First-principles data

indium-doped wurtzite Al<sub>0.67</sub>Sc<sub>0.33</sub>N (2.08% of cation sites), cell and ions relaxed to zero stress, single Al<sub>31</sub>Sc<sub>16</sub>InN<sub>48</sub> SQS cell by PBEsol → clamped static relative permittivity perpendicular to the c axis 10.06, ε<sub>33</sub>^S (static) 13.90
the reactant complex of the gas-phase protolysis Ni(acac)2 + HCl → Ni(acac)Cl + Hacac, triplet; Hacac: acetylacetone (enol), acac: acetylacetonate by ωB97X-D3(BJ) → Σq_Hirshfeld (atoms of reactant 1) 0.10 e, net unpaired spin population on the atoms from the first reactant 2.00
missing O atom near the interface of amorphous Al<sub>2</sub>O<sub>3</sub> with amorphous InGaZnO<sub>4</sub>, a-InGaZnO<sub>4</sub> side of interface 1, d = 0.2 Å by HSE06 (remark: one site in one model; shallow levels aren't counted; a lower structure may be missing) → lowest-formation-energy charge state across the whole amorphous InGaZnO<sub>4</sub> band gap 2 e
isolated system of one neutral phosphorus atom and one neutral rubidium atom, lowest electronic state found, head-on collision, vs. center-of-mass energy by scalar-relativistic LDA (remark: not checked against measurements) → internuclear separation at closest approach for E = 1 eV 2.039 Å, internuclear separation at closest approach for E = 3 eV 1.838 Å, internuclear separation at closest approach for E = 10 eV 1.574 Å, internuclear separation at closest approach for E = 30 eV 1.321 Å, internuclear separation at closest approach for E = 100 eV 1.034 Å, internuclear separation at closest approach for E = 300 eV 0.756 Å